Simulation summary

* Mo(CH2CHCH2)(CO) adsorbed on Mo(110): rev-vdW-DF2 minimum Mo-Mo bond length between adsorbate and surface 2.46 Å, d(C_ads–Mo_surf), shortest 2.15 Å, d(H_ads–Mo_surf), shortest 2.11 Å, d(O_ads–Mo_surf), shortest 2.06 Å, max. Mo-C bond length (adsorbate) 2.45 Å, longest carbon-carbon bond length in the adsorbate 1.50 Å